According to PET-MAD-S 1.6 (machine-learned potential), I at the S position (I<sub>S</sub>) in Pb<sub>7</sub>S<sub>2</sub>Se<sub>5</sub> in C2/m, #12 (1 out of 6) has a substitution energy E<sub>sub</sub> of 0.47 eV.